RuCa₃C₄ (C2/m) by DFT-r2SCAN => mean Ca Bader volume 13.3 Å3, mean Ru Bader volume 23.7 Å3, mean C Bader volume 15.9 Å3
Al₂Ag₃Ba (Cmcm) by DFT-r2SCAN => mean Ba Bader volume 28.7 Å3, mean Ag Bader volume 26.5 Å3, mean Al Bader volume 13.1 Å3
InCu₂BaSe₄ (I4̄2m) by r²SCAN+rVV10 => mean Ba Bader volume 25.6 Å3, mean Cu Bader volume 17.2 Å3, mean In Bader volume 19.2 Å3, mean Se Bader volume 30.0 Å3
Zn₅Pd₅Y₂ (Pmmm) by DFT-r2SCAN => mean Y Bader volume 16.0 Å3, mean Pd Bader volume 19.5 Å3, mean Zn Bader volume 15.0 Å3